Calculations on one impact of a neutral 6.8 eV Xe atom on adsorbate-free Pt(111) (incident at 30° from the normal, on a line that passes 1.27 Å from Pt at the top and 1.59 Å from Pt at the top, slab at 0 K) with r²SCAN molecular dynamics (remark: not checked against measurements; one trajectory, not a mean) yield an E_kin(reflected Xe) of 2.39 eV, a retained energy fraction of reflected Xe of 35.2 %, an angle of reflection θr of Xe relative to the normal of 42 degrees and a scattering angle of reflected Xe relative to the incident direction of 110 degrees.